Simulation summary

Task: estimate the r²SCAN molecular dynamics result for one impact of a neutral 15 eV Ar atom on monolayer of WS2 (incident along the normal, aimed at a point 0.1 Å from the highest W atom, on a line that passes 1.77 Å from S at the top and 1.80 Å from S at the top, slab at 0 K, depths below the host's highest atom, negative above it) (remark: one trajectory, not a mean).
Answer: projectile depth at 1.3 fs -3.29 Å, projectile depth at 8.9 fs -2.64 Å, projectile depth at 16.7 fs -1.99 Å, projectile depth at 25.2 fs -1.35 Å, projectile depth at 31.6 fs -0.98 Å and projectile depth at 50.4 fs -0.70 Å

Task: estimate the DD-PBE0 on HSE06 geometries result for the C–Ca complex (C(Al)–Ca(Al)) in alpha-Al2O3 (space group No. 167) (charge -3, spin 1/2, about C1 symmetry, nucleus: C with 2 O at 1.41 to 1.46 Å, 1 Al at 2.04 Å and 1 Ca at 2.75 Å, part of the defect and with the most spin).
Answer: ¹³C isotropic hyperfine parameter a_iso 322 MHz, ¹³C anisotropic hyperfine parameter b (A∥ = a + 2b) 84.8 MHz and Voronoi spin population of the atom 0.745 electrons